Q: What does PBEsol give for a 2D form of AsSbSe3 (remark: doubtful)?
A: The VBM depth below vacuum is 5.26 eV.

Q: What does PBE0@PBE give for a sheet of InGaSe2 (+1.5% biaxial strain in its plane) (remark: doubtful)?
A: The VBM depth below vacuum is 6.69 eV.

Task: estimate the WC result for a sheet of ScBiSe2Te (remark: doubtful).
Answer: VBM depth below vacuum 6.19 eV

Q: What does PBEsol give for a 2D form of GaSe (lattice fixed to that of GaTe)?
A: The VBM depth below vacuum is 5.63 eV.

Task: estimate the LDA result for a sheet of GeAs2STe3 (remark: doubtful).
Answer: VBM depth below vacuum 5.07 eV

Q: What does WC give for a 2D form of HfS2?
A: The VBM depth below vacuum is 6.33 eV.

Task: estimate the PBEsol result for a 2D form of ordered WS1.5Se0.5 (in-plane strain: +1.5%, biaxial) (remark: doubtful).
Answer: VBM depth below vacuum 5.41 eV

Q: What does HSEsol give for a 2D form of BiSbSeTe2 (in-plane strain: -1%, biaxial)?
A: The VBM depth below vacuum is 5.55 eV.